Computed values

## β-Ga₂O₃ [C2/m], defect pair of a C-for-O substitution and a Si-for-Ga substitution, charge 0, at a 3-fold site of O and a 4-fold site of Ga, C1 symmetry, local vibrational mode: the 3rd highest of 4
HSE06 at r2SCAN's lattice results
remark: its lab check passed, but had no case like this; may lie within the host's longitudinal optical band
harmonic wavenumber: 839 cm-1

## 4-atom niobium cluster on the bare (001) face of β-Mo₂N, lowest form found, unreacted with the surface
RPBE results
remark: the same calculation in r2SCAN+rVV10 missed its lab check; rests on an intact structure that is metastable against reacting with the surface
energy to detach one atom as an isolated adatom: 1.69 eV
energy to split into adsorbed clusters of 2 and 2 atoms: 1.94 eV

## alpha-Al₂O₃ [R-3c], Ag-for-Al substitution, net spin 2 μB at charge 0 and 1 μB at charge -1
HISS results
remark: such values missed their lab check
vertical emission energy if radiative (electron capture at charge 0): 4.88 eV
vertical photoionization energy (electron release from charge -1): 7.42 eV
vertical emission energy if radiative (hole capture at charge -1): 2.03 eV
vertical photoionization energy (hole release from charge 0): 4.57 eV

## the reaction SiF2(CH3)2* → SiF2CH3* + CH3* on Pt(111)
harmonic transition-state theory on optB88-vdW//rev-vdW-DF2 results
remark: the same calculation in rev-vdW-DF2 missed its lab check on barriers
log10 of the forward rate constant in s⁻¹ (200 °C): -1.6
log10 of the forward rate constant in s⁻¹ (300 °C): 0.6
log10 of the forward rate constant in s⁻¹ (400 °C): 2.1
log10 of the backward rate constant in s⁻¹ (300 °C, per site at unit coverages): -6.6
log10 of the reaction probability per collision from the gas (300 °C): -10.8

## reaction Rh(EtCp)(cod)* → Rh(cyclo[CH2CH2CHCHCH2CHCHCH])(EtCp)* + H* on Rh(111) precovered with 7.6 O per nm², 1.57 nm² cell, cod: 1,5-cyclooctadiene
RPBE//rev-vdW-DF2 results
remark: the layer has a lower arrangement that the search missed; the layer rearranges into a higher form than its reference, and a lower one may exist; the search may have missed a lower arrangement of the layer; any barrier to entering the layer is left out
energy of the transition state relative to the gas-phase reactant: 1.76 eV

## MgO, vanadium-for-Mg substitution, charge +3
r²SCAN results
Bader charge of O (mean over 6 atoms 1.9 Å from the defect's centre): -1.41 e
Bader charge of Mg (mean over 9 atoms 3.0 Å from the defect's centre): 1.67 e

## cubic Sc2O3 [Ia-3], Fe on Sc's site, on the 8a site with 6 O neighbours at a mean 2.12 Å, in the growth that favours it most, with chemical potentials relative to the elements of -2.59 eV for Fe and -8.01 eV for Sc
r2SCAN with HSE06 band edges results
remark: the defect may not keep this charge in a larger cell; not checked against measurements
formation energy with Fermi level at valence band top (charge -3): 15.47 eV

## single Ni adatom on single-layer WSe₂ with its in-plane lattice constant expanded by 3% in both directions
transition-state theory on rev-vdW-DF2 with r2SCAN+rVV10's prefactor results
remark: the same calculation in r2SCAN+rVV10 missed its lab check on barriers; the adatom is metastable, as it's lower once it enters or rearranges the surface
rate per path of hopping in the easiest direction (25 °C): 0.0043 s⁻¹
rate per path of hopping in the easiest direction (100 °C): 4.6 s⁻¹
rate per path of hopping in the easiest direction (250 °C): 13000 s⁻¹
rate per path of hopping in the easiest direction (400 °C): 1.1e+06 s⁻¹

## Pd₂Al₃ [P-3m1], free-standing [0001] NW (diameter 0.82 nm), 17 atoms per repeat, as Al10Pd7, 300 K, current along the wire
RPBE on rescaled r2SCAN geometries results
remark: not checked against measurements
ballistic conductance (Fermi level shifted by -0.2 eV): 4.67 G₀
ballistic conductance (Fermi level shifted by -0.1 eV): 2.80 G₀
ballistic conductance (Fermi level shifted by +0.1 eV): 6.22 G₀
ballistic conductance (Fermi level shifted by +0.2 eV): 5.45 G₀

## w-Zn₀.₆₇Mg₀.₃₃O with Na at 8.33% of the metal sites and charge-balancing vacancies at 4.17% of the O sites, stress-free, one quasi-random Zn28Mg16Na4O46 cell
HSE06 results
remark: not checked against measurements
lattice constant a: 3.289 Å
lattice constant c: 5.209 Å

## bare TiO₂(110) in the rutile structure, ordered monolayer of the sulfonic acid C12H26O3S (R-SO3H → RSO3* + H*, R = dodecyl, H* on a surface anion), 3.49 molecules per nm², 2 per cell
rev-vdW-DF2 results
remark: this kind of calculation missed its lab check; sensitive to the slab's thickness; such changes were mostly too negative
change in work function on coating (the step in the vacuum level, with no band bending): -0.90 eV

## WO₃ in the amorphous state, reaction W-O + H2S → W-SH + H-O of one molecule with one W-O bond, at one 1.7 Å bond picked for a low product, with the attacked W bonded to 4 O, and the leaving O to 1 W
transition-state theory on r2SCAN+rVV10 results
remark: not checked against measurements; a learned potential made the glass; other bonds change too; its cells are open ones, with large voids; the search is unsure in glasses with a metal; the attacked bond doesn't fully break; no tunnelling or back reaction
log10 of the rate constant in s⁻¹ (once the molecule is beside the bond, 400 °C): 7.5
log10 of the rate per bond in s⁻¹ (in equilibrium with the gas at 1 bar, 400 °C): 1.9
log10 of the rate constant in s⁻¹ (once the molecule is beside the bond, 900 °C): 9.6
log10 of the rate per bond in s⁻¹ (in equilibrium with the gas at 1 bar, 900 °C): 3.6

## sphalerite-type ZnS(110), clean surface, etch step *ZnBr + HBr(g) → *ZnBr-Br + H (on 1 S), where Br is shared with Zn (HBr splitting its H-Br bond; once the site has reacted with 1 HBr), 1.22 nm² cell
r2SCAN+rVV10 results
remark: not checked against measurements; a higher saddle may lie on the way; the saddle covers only a later part of the step
activation barrier (from the start of the path): 0.47 eV
transition-state energy (relative to the separated reactants): -0.48 eV

## quartz (SiO₂) [P3₂21], B interstitial defect, net spin 0 μB at charge +1 and 1 μB at charge 0, in a metastable form at charge 0
DD-r2SCAN results
remark: one charge is never the lowest (negative U); from an extrapolated curve; such barriers missed their lab check, and real ones can be far lower
classical capture barrier from the configuration-coordinate curves (electron capture at charge +1): 0.01 eV
Marcus capture barrier (electron capture at charge +1): 0.01 eV

## [Ca(HSO₄)(H₂O)₇]+ (solvent: water), square antiprismatic, singlet, ligand bound by 1 sulfuryl O, protonated at sulfuryl O; ligand, in any protonation state: sulfate
ωB97M-V/SMD//B3LYP-D4 with no outer waters results
Wiberg bond order from Ca to the ligand's sulfuryl O: 0.07
lowest Wiberg bond order from Ca to water: 0.04
highest Wiberg bond order from Ca to water: 0.06

## Ru(C6H6)(tmm) adsorbed on Ru(0001) precovered with 3.1 tmm per nm², 1.59 nm² cell, tmm: trimethylenemethane
r2SCAN+rVV10//rev-vdW-DF2 results
remark: the same calculation in rev-vdW-DF2 missed its lab check on clean surfaces; it binds differently on the clean surface
change in adsorption energy from the clean surface (positive if weaker): 1.45 eV

## amorphous indium gallium oxide with an atomic In:Ga ratio of 2:1, O atom (bonded to 3 In and 1 Ga; 3.40 Å from the defect) at interstitial H (charge -1; as a hydroxyl; nearest metals In at 2.6 Å, In at 2.6 Å, In at 2.6 Å, Ga at 2.8 Å and In at 2.9 Å)
HSE06 on r2SCAN geometries results
remark: such values missed their lab check; a learned potential made the glass; it may ionize in a larger cell; metals trap two of the electrons, and in HSE06 such forms are almost never as stable as charge +1
quadrupole coupling C_Q of ¹⁷O: -1.86 MHz

## layered hexagonal AlN co-doped with 8.33 cat% Sr and 8.33 cat% Hf, held flat, stress-free, one quasi-random Al40Sr4Hf4N48 cell
r2SCAN+rVV10 results
volume per cation site: 21.79 Å³
c/a ratio: 1.275

## clean In₂O₃(111) (bixbyite, space group Ia-3), F atom (in FXe; bonded to Xe) of reacted XeF2 (split into FXe (on O) and F (on In)), coverage 0.56 per nm²
r2SCAN on r2SCAN+rVV10 geometries results
remark: other products may be lower; less sure, as electrons probably drifted into a level that the hole pulls down; a charge-transfer final state, so the main line may lie higher
Bader charge of F (with the core hole, counting its charge): 0.02 e
adsorbate's gain of Bader electrons with the core hole (which overstates the charge transfer): 0.48

## aluminum interstitial in amorphous GeS₂, Fermi level at mid-gap
HSE06 on r2SCAN geometries results
remark: not checked against measurements; a learned potential made the glass; the cell was lower at charge 0, which isn't counted; the guest binds to a flaw of the glass in some cells
most stable charge state: 1 e

## the reaction AlCl3* → AlCl2* + Cl* on Al-terminated θ-CuAl2(001) precovered with 2.2 dmap per nm², 1.83 nm² cell, dmap: 1-dimethylamino-2-propoxide
harmonic transition-state theory on RPBE//rev-vdW-DF2 results
remark: the layer rearranges into a higher form than its reference, and a lower one may exist; may be too fast, as any rise to the separated fragments isn't counted
log10 of the reaction probability per collision from the gas (300 °C, if the layer doesn't block it): -7.7

## F-43m GaSb containing 2.7×10²⁰ cm⁻³ of Te_Sb defects (1.56% of Sb sites), periodic array of neutral dopants, at the undoped r2SCAN+rVV10 lattice, no spin-orbit coupling
r²SCAN results
remark: not checked against measurements
Fermi level above the conduction band edge (undoped host with as many electrons in rigid bands): 0.424 eV
density of states at the Fermi level (undoped host with as many electrons in rigid bands): 1.9e+21 per eV per cm³

## monoclinic HfO₂, defect pair of a Lu-for-Hf substitution and an Y-for-Hf substitution, charge -1, spin 1/2, about C1 symmetry, nucleus: O with 2 Hf at 2.00 to 2.09 Å and 1 Lu at 2.16 Å, 2.78 Å from the atom with the most spin
HSE06 results
remark: this charge is never the stable one
net p spin on the atom (in its PAW sphere): 0.031 electrons

## 3C-SiC [F-43m], defect pair of C on the Si site and C on the Si site, 3C polytype, charge +1, Cs symmetry, local vibrational mode: the 3rd highest of 5, mostly of atoms other than the defect's C and C, in a phonon gap
r²SCAN results
share of the mode's kinetic energy (on a C 1.68 Å from the defect's C, the higher in share of 2 such): 0.32
share of the mode's kinetic energy (on a C 1.68 Å from the defect's C, the lower in share of 2 such): 0.17
share of the mode's kinetic energy (on a C 1.69 Å from the defect's C): 0.09
share of the mode's kinetic energy (on the defect's C with the longer distance to its nearest C): 0.04